When Mg4TeSe3 [R-3m] is calculated with r2SCAN+rVV10, the G-modulus is 44 GPa and the modulus of elasticity is 106 GPa.
We ran r2SCAN meta-GGA on ZrTi3As4 [P3m1] and found that its G-modulus is 77 GPa and its modulus of elasticity is 191 GPa.